{"formula": "gas-phase dissociative ionization e⁻ + SnMe(NMe2)2 → SnMe(NMe2)⁺ + NMe2 + 2 e⁻", "xc": "ωB97M-V//ωB97X-D3(BJ)", "remark": "not checked against measurements", "thermochemical threshold Eth(0 K) [eV]": 8.51}